Simulation summary

## monoclinic LaSe2 (lanthanum diselenide) in P21/c, (001) surface plane, top layer LaSe2, then LaSe2, LaSe2, LaSe2 and LaSe, from the bulk band edges
r2SCAN+rVV10 results
ionization energy: 4.36 eV

## tetragonal Cu2Ag2O3 (112) surface in I41/amd, top layer half a plane of AgCuO2, then AgCuO, from the bulk band edges
HSE06 results
ionization energy: 6.23 eV

## tetragonal MnBaAsF (112) surface in P4/nmm, top layer BaAs, then Mn2F2, from the bulk band edges
HSE06 results
ionization energy: 4.00 eV

## Zn4P6N12Te in I-43m, (211) surface, ending in half a plane of N over 2 P, from the bulk band edges
HSE06 results
ionization energy: 7.44 eV

## orthorhombic Ni3O4 (111) surface in Cmmm, top layer O, then O and 2 Ni, from the bulk band edges
HSE06 results
ionization energy: 7.35 eV

## cubic V4SnS8 (210) surface in F-43m, top layer S, then S (out of 3 S), V, 2 S (out of 3 S), V and Sn, from the bulk band edges
HSE06 results
ionization energy: 6.04 eV

## tetragonal HfBa4As4 (110) surface in P42/nmc, top layer 2 Ba, then 2 As, from the bulk band edges
HSE06 results
ionization energy: 3.29 eV

## tetragonal SnMgCu2Te4 (110) surface in I-42m, top layer MgSnTe2, then Cu2Te2, from the bulk band edges
r2SCAN+rVV10 results
ionization energy: 5.11 eV

## CdZn4S5 in P3m1, (10-10) surface, ending in Cd2Zn3S5 over Zn5S5, from the bulk band edges
HSE06 results
ionization energy: 6.23 eV

## monoclinic Fe2Rb4O5 (11-1) surface in C2/c, top layer RbO, then Rb, from the bulk band edges
r2SCAN+U results
ionization energy: 3.13 eV

## SrTiSi2O7 in Cmcm, (010) surface, ending in Sr over 4 O, from the bulk band edges
r2SCAN results
ionization energy: 6.04 eV

## triclinic C24H28B2CaN16O2 (1-11) surface in P-1, top layer H (out of CH2), then CN (out of C2H2N), H, C2H2N, CH2 (out of C2H2N), H, C2N, H, CH (out of CH2) and HO, from the bulk band edges
HSE06 results
ionization energy: 7.06 eV